Computed values

We ran PBE0-D3(BJ) on gaseous [Nb(OH)5]2 and found that its molecular dipole moment is 0.01 D, its highest occupied molecular orbital eigenvalue, ε_HOMO is -8.61 eV, its theoretical ε_LUMO − ε_HOMO is 7.01 eV, its vibrational zero-point energy is 365.3 kJ mol⁻¹, its standard molar entropy at 298 K is 560 J/(mol K) and its wavenumber of the strongest IR-active mode in the harmonic approximation is 3468 cm^-1.